First-principles data

With PBE, we obtain for YOs₂Si₂ [I4/mmm, #139] a crystallographic density D_x of 10.35 g/cm^3, a formation energy with respect to competing phases of -77 meV per atom, an atomisation energy per atom of 6.74 eV/atom and a D(E_F) of 0.56 per eV per atom.
Calculations on BaPb₂F₆ [P31c, #159] with HSEsol yield a calculated E_gap of 5.73 eV.